With r2SCAN meta-GGA, we obtain for TiMnRhGe [F-43m] an energy separation ΔE to the next valence band of 0.00 eV.
Calculations on C26H18N6O12 [P-1] with r²SCAN+rVV10 yield an electron effective mass mn* (density of states) of 8.5 mₑ, a 300 K effective density of conduction-band states NC of 6.3e+20 per cm³, an energy difference between the first and second conduction bands of 0.02 eV, a density-of-states mass md* for holes of 27 mₑ, an effective density of states in the valence band at 300 K of 3.5e+21 per cm³ and an energy separation ΔE to the next valence band of 0.00 eV.
Calculations on Al5Mn2Nb [I4/mmm] with r2SCAN meta-GGA yield a heat of formation of -0.4 eV atom⁻¹.
With r²SCAN+rVV10, we obtain for BaAl2Cl8 (barium tetrachloroaluminate) [P2/c] a bulk elastic modulus of 12 GPa.
With r2SCAN meta-GGA, we obtain for the 119Sn Mössbauer spectrum of Pd3Sn2S2 [I213] a δ(Sn) relative to CaSnO3 or SnO2 of 2.78 mm/s, a Sn quadrupole splitting of -1.46 mm/s, a Vzz at the Sn nucleus of 17.6 ×10²¹ V/m² and a ηQ(Sn) of 0.00.
Calculations on CrNi2K2Se4 [C2/m] with r2SCAN meta-GGA yield a calculated electronic band gap of 0.0 eV.
Calculations on Ir3RuTi4 [Fmmm] with r2SCAN meta-GGA yield an elastic tensor component C11 of 392 GPa, an elastic tensor component C12 of 182 GPa, an elastic tensor component C13 of 137 GPa, an elastic tensor component C22 of 342 GPa, an elastic tensor component C23 of 179 GPa and an elastic tensor component C33 of 414 GPa.
With r²SCAN+rVV10, we obtain for Ag2RbBr4 [P42/mmc] a Br quadrupolar coupling constant CQ (absolute value) of 161 MHz and a highest-frequency Br NQR line of 84.0 MHz.
With r2SCAN meta-GGA, we obtain for ReCdRa2O6 [Fm-3m] a total magnetic moment per atom of 0.1 Bohr magnetons per atom.
Calculations on ZrCoNi2 [P4/mmm] with r2SCAN meta-GGA yield a bulk elastic modulus of 180 GPa.
Calculations on C11H10O3N2S [Cm] with r²SCAN+rVV10 yield an effective mass of electrons of 12.00 mₑ.
Calculations on the 193Ir Mössbauer spectrum of Ti3CrIr2 [P4/mmm] with r2SCAN meta-GGA yield a chemical isomer shift of Ir relative to iridium metal of 1.32 mm/s.
Calculations on RuLiCl2F4 [P-421m] with r²SCAN+rVV10 shifted to the HSE06 gap yield a calculated excess of the optical onset over the energy gap of 0.04 eV, a direct absorption edge (α = 10 μm⁻¹) of 2.33 eV, a 589 nm absorption coefficient due to k-conserving transitions of 0.00 per μm and a maximum theoretical PV efficiency for a 0.5-micrometer-thick absorber (direct absorption only) of 18.0 %.
With r2SCAN meta-GGA, we obtain for La2CaSi6 [P6/mmm] an average Bader charge of Ca of 1.38 e, an average Bader charge of La of 1.39 e and an average Bader charge of Si of -0.69 e.
Calculations on RuY [P63/mmc] with r2SCAN meta-GGA yield a bare plasma frequency ωpl of 5.30 eV, a Fermi velocity vF (rms) of 7.96 ×10⁵ m/s, an interconnect figure of merit ρλ of 15.1 ×10⁻¹⁶ Ω m², a lowest free-carrier plasma energy of 2.66 eV, a max. plasma freq. of 8.38 eV and a ρλ along the most favorable axis of 6.62 ×10⁻¹⁶ Ω m².
With r²SCAN shifted to the HSE06 gap, we obtain for ReNaRbH9 [Pnma] a refractive index n (λ → ∞) of 1.75, a high-frequency dielectric constant of 3.07, a real part of the complex refractive index at 589 nm of 1.78, a long-wavelength Δn of 0.011, an optical anisotropy Δn (589 nm) of 0.011 and an Abbe number of 40.